First-principles data

Calculations on a shorted FeCAP made of (001)-oriented Pca21 Hf<sub>0.5</sub>Zr<sub>0.5</sub>O<sub>2</sub> and (111)-oriented, nitrogen-terminated TiN electrodes (8 cation planes thick, ordered alloy, rock-salt TiN strained to fit the film, abrupt single-domain model, polarization counted from cubic fluorite) with LDA on r²SCAN+rVV10 geometries (remark: the same calculation in HSE06 missed its lab check; an electrode reconstructed) yield an electron barrier (interface that the polarization points away from) of 2.38 eV, an electron barrier (interface that the polarization points toward) of 3.81 eV, a hole barrier (interface that the polarization points away from) of 1.66 eV and a hole barrier (interface that the polarization points toward) of 0.22 eV.
Calculations on a wurtzite Al<sub>0.67</sub>Sc<sub>0.33</sub>N(0001) capacitor with short-circuited Pt(111) electrodes (8 cation planes thick, ordered alloy with zigzag chains of the rarer cation, at +1% biaxial strain, fcc Pt strained to fit the film, abrupt single-domain model) with spin-polarized r²SCAN+rVV10 on geometries relaxed without spin (remark: the same calculation in HSE06 missed its lab check) yield an electron barrier (interface that the polarization points away from) of 1.74 eV, an electron barrier (interface that the polarization points toward) of 1.94 eV, a hole barrier (interface that the polarization points away from) of 1.33 eV and a hole barrier (interface that the polarization points toward) of 1.13 eV.
Calculations on a zero-bias junction of w-Zn<sub>0.67</sub>Mg<sub>0.33</sub>O(0001) with N-terminated HfN(111) on both sides (8 cation planes thick, ordered alloy with zigzag chains of the rarer cation, rock-salt HfN strained to fit the film, abrupt single-domain model) with r²SCAN+rVV10 (remark: the same calculation in HSE06 missed its lab check; an electrode reconstructed; a band edge is near the Fermi level in r2SCAN+rVV10, so carriers may spill into the film) yield an electron barrier (interface that the polarization points away from) of 0.77 eV, an electron barrier (interface that the polarization points toward) of 0.09 eV, a hole barrier (interface that the polarization points away from) of 1.39 eV and a hole barrier (interface that the polarization points toward) of 2.07 eV.
With TASK on r²SCAN+rVV10 geometries, we obtain for a shorted FeCAP made of (001)-oriented Pca21 ZrO<sub>2</sub> and (111)-oriented, titanium-terminated TiN electrodes (8 cation planes thick, rock-salt TiN strained to fit the film, abrupt single-domain model, polarization counted from cubic fluorite, with 1 O added for each outermost cation at its top interface, polarized away from the top interface) (remark: the same calculation in HSE06 missed its lab check) an electron barrier (interface that the polarization points away from) of 1.58 eV, an electron barrier (interface that the polarization points toward) of 0.64 eV, a hole barrier (interface that the polarization points away from) of 3.56 eV and a hole barrier (interface that the polarization points toward) of 4.50 eV.